Crystal	Space group	Method	E_f [eV per atom]	observed
LiBeAs	P4/nmm, #129	r2SCAN+rVV10	-0.6	-
CsCeMnO3	Cmcm	r2SCAN+U	-2.5	-
CaGe(BO3)2	R-3, #148	DFT (r2SCAN)	-2.6	-
Ga2Se3	R-3c, #167	DFT (r2SCAN)	-0.5	Ga2Se3 (phase not stated): formation enthalpy = -406 kJ/mol